Calculated properties

## HfTa3Mn4 in P4/mmm
DFT (r2SCAN) results
mean atoms-in-molecules (AIM) basin volume for Hf: 13.8 Å^3
mean atoms-in-molecules (AIM) basin volume for Ta: 14.7 Å^3
mean atoms-in-molecules (AIM) basin volume for Mn: 14.4 Å^3

## Ca2Pd3AuAs4 in P-4m2
DFT (r2SCAN) results
mean atoms-in-molecules (AIM) basin volume for Ca: 14.3 Å^3
mean atoms-in-molecules (AIM) basin volume for Pd: 20.2 Å^3
mean atoms-in-molecules (AIM) basin volume for Au: 22.7 Å^3
mean atoms-in-molecules (AIM) basin volume for As: 21.0 Å^3

## monoclinic PbLa2Br8 in C2/m
r²SCAN+rVV10 results
mean atoms-in-molecules (AIM) basin volume for Pb: 25.2 Å^3
mean atoms-in-molecules (AIM) basin volume for La: 21.4 Å^3
mean atoms-in-molecules (AIM) basin volume for Br: 36.1 Å^3

## orthorhombic Ba3Pd2Sn7 in Cmmm
DFT (r2SCAN) results
mean atoms-in-molecules (AIM) basin volume for Ba: 27.2 Å^3
mean atoms-in-molecules (AIM) basin volume for Pd: 24.5 Å^3
mean atoms-in-molecules (AIM) basin volume for Sn: 30.9 Å^3

## cubic Rb4CePa3S12 in Im-3m
r²SCAN+rVV10 results
mean atoms-in-molecules (AIM) basin volume for Rb: 28.8 Å^3
mean atoms-in-molecules (AIM) basin volume for Ce: 18.1 Å^3
mean atoms-in-molecules (AIM) basin volume for Pa: 18.4 Å^3
mean atoms-in-molecules (AIM) basin volume for S: 32.9 Å^3

## monoclinic C14H10Br2Cu2N4 in P2_1/c
r²SCAN+rVV10 results
mean atoms-in-molecules (AIM) basin volume for Cu: 13.8 Å^3
mean atoms-in-molecules (AIM) basin volume for C: 10.5 Å^3
mean atoms-in-molecules (AIM) basin volume for N: 11.9 Å^3
mean atoms-in-molecules (AIM) basin volume for H: 6.5 Å^3
mean atoms-in-molecules (AIM) basin volume for Br: 37.5 Å^3

## triclinic FeZrF6 in P-1
r²SCAN+U results
mean atoms-in-molecules (AIM) basin volume for Fe: 9.6 Å^3
mean atoms-in-molecules (AIM) basin volume for Zr: 9.9 Å^3
mean atoms-in-molecules (AIM) basin volume for F: 16.4 Å^3

## tetragonal Sr2MgAg4In3 in P-4m2
DFT (r2SCAN) results
mean atoms-in-molecules (AIM) basin volume for Sr: 21.4 Å^3
mean atoms-in-molecules (AIM) basin volume for Mg: 9.4 Å^3
mean atoms-in-molecules (AIM) basin volume for Ag: 29.4 Å^3
mean atoms-in-molecules (AIM) basin volume for In: 27.9 Å^3